Simulation summary

* F at the Σ11 (113)[1-10] symmetric tilt grain boundary in fcc Cu, substituting for Cu 1.2 Å from the boundary plane, one solute atom per 0.85 nm²: DFT (r2SCAN) (remark: this method missed its lab check) solute segregation energy, referenced to a substitutional site in bulk Cu (negative values favour segregation) -0.47 eV